Simulation summary

Ba<sub>6</sub>Ga<sub>2</sub>O<sub>8</sub>(O<sub>2</sub>) (I4/m, tetragonal) | r2SCAN | E<sub>form</sub> -2.5 eV atom⁻¹